Simulation summary

According to DFT (r2SCAN), a (100)-oriented surface of cubic Laves phase yttrium dialuminide (half a layer of Y termination above 2 Al) has a tensile surface stress averaged over directions of 1.1 N/m.
According to DFT (r2SCAN), a (111)-oriented surface of In8IrO8 (No. 225) (3 O termination above 4 In) has a tensile surface stress averaged over directions of 1.5 N/m.
At the DFT (r2SCAN) level, a (001)-oriented surface of CaNSnSr (No. 63) (CaNSnSr termination above CaNSnSr) shows a tensile surface stress averaged over directions of 1.5 N/m.
According to DFT (r2SCAN), the (10-10) surface of FeNb3S6 (P6322) (ending in FeNb2S4 over Nb2S4) has a tensile surface stress averaged over directions of 0.1 N/m.